Computed values

When a freestanding NW (wire axis ∥ [0001], D = 0.82 nm) of hexagonal VSi2 (vanadium disilicide) (P6222) (27-atom V9Si18 repeat unit, axial transport at 300 K) is calculated with PBEsol on rescaled r2SCAN geometries (remark: not checked against measurements; another spin state competes), the ballistic conductance (Fermi level shifted by -0.2 eV) is 2.06 G₀, the ballistic conductance (Fermi level shifted by -0.1 eV) is 1.67 G₀, the ballistic conductance (Fermi level shifted by +0.1 eV) is 1.49 G₀ and the ballistic conductance (Fermi level shifted by +0.2 eV) is 2.62 G₀.
When a freestanding NW (wire axis ∥ [110], D = 0.8 nm) of cubic HfN (hafnium(III) nitride) (Fm-3m) (14-atom Hf7N7 repeat unit, axial transport at 300 K) is calculated with PBEsol on rescaled r2SCAN geometries (remark: not checked against measurements), the ballistic conductance is 4.41 G₀, the ballistic conductance per cross-sectional area is 0.685 ×10¹⁵ S/m², the ratio to the bulk's ballistic conductance per area is 0.586, the ratio to the bulk's conductivity (at the same constant relaxation time) is 0.190 and the share of the ballistic conductance in the majority spin channel is 55 %.
When a freestanding NW (wire axis ∥ [100], D = 0.6 nm) of cubic AlSc (Pm-3m) (5-atom Al3Sc2 repeat unit, axial transport at 300 K) is calculated with DFT-r2SCAN (remark: not checked against measurements; magnetic here, unlike the bulk, perhaps spuriously; functionals differ widely on its moments; another spin state competes; very sensitive to the Fermi level), the ballistic conductance is 1.10 G₀, the ballistic conductance per cross-sectional area is 0.300 ×10¹⁵ S/m², the ratio to the bulk's ballistic conductance per area is 0.791, the ratio to the bulk's conductivity (at the same constant relaxation time) is 0.787 and the share of the ballistic conductance in the majority spin channel is 48 %.
When a free-standing 0.79 nm diameter [110] nanowire of Al3Hf (I4/mmm) (D022 structure, 16 atoms per repeat, as Al12Hf4, 300 K, current along the wire) is calculated with PBEsol on rescaled r2SCAN geometries (remark: not checked against measurements; run without spin, though it may be magnetic), the ballistic conductance (Fermi level shifted by -0.2 eV) is 3.92 G₀, the ballistic conductance (Fermi level shifted by -0.1 eV) is 2.86 G₀, the ballistic conductance (Fermi level shifted by +0.1 eV) is 2.37 G₀ and the ballistic conductance (Fermi level shifted by +0.2 eV) is 2.95 G₀.
We ran PBEsol on rescaled r2SCAN geometries on a freestanding NW (wire axis ∥ [100], D = 0.87 nm) of orthorhombic Ru2Si (Pnma) (24-atom Ru16Si8 repeat unit, axial transport at 300 K) (remark: not checked against measurements; partly reconstructed from the ideal cut) and found that its ballistic conductance is 2.68 G₀, its ballistic conductance per cross-sectional area is 0.353 ×10¹⁵ S/m², its ratio to the bulk's ballistic conductance per area is 0.685 and its ratio to the bulk's conductivity (at the same constant relaxation time) is 0.652.
We ran RPBE on rescaled r2SCAN geometries on a freestanding NW (wire axis ∥ [111], D = 0.59 nm) of cubic Mo3Si (trimolybdenum silicide) (Pm-3n) (16-atom Mo12Si4 repeat unit, axial transport at 300 K) (remark: not checked against measurements; functionals differ widely on its moments) and found that its ballistic conductance (Fermi level shifted by -0.2 eV) is 0.794 G₀, its ballistic conductance (Fermi level shifted by -0.1 eV) is 0.534 G₀, its ballistic conductance (Fermi level shifted by +0.1 eV) is 0.781 G₀ and its ballistic conductance (Fermi level shifted by +0.2 eV) is 0.796 G₀.
When a freestanding NW (wire axis ∥ [0001], D = 0.58 nm) of hexagonal Ti (titanium) (P63/mmc) (longitudinal transport at 300 K, 7 atoms per period) is calculated with RPBE on rescaled r2SCAN geometries (remark: not checked against measurements; partly reconstructed from the ideal cut; a lower magnetic state may have been missed; gapped, so only thermal carriers conduct and the value is very unsure), the ballistic conductance is 0.655 G₀, the ballistic conductance per cross-sectional area is 0.190 ×10¹⁵ S/m², the ratio to the bulk's ballistic conductance per area is 0.276, the ratio to the bulk's conductivity (at the same constant relaxation time) is 0.109 and the share of the ballistic conductance in the majority spin channel is 33 %.